{"compound": "bare monoclinic HfO2(001)", "system": "surface Hf atom (bonded to 4 O, and to 2 F of the adsorbate; 0.8 Å below the adsorbate-free surface's top heavy atom) beside intact adsorbed SiF4, coverage 0.95 per nm²", "method": "PBEsol ΔSCF on r²SCAN+rVV10 geometries", "remark": "its lab check passed, but had no case like this; the surface is metastable, as it has a lower form; at best metastable, as a reacted form is lower; a bond of the surface opens; less sure for a transition metal in a compound", "Hf 4f7/2 chemical shift referenced to the substrate's own Hf 4f7/2 line [eV]": 0.44}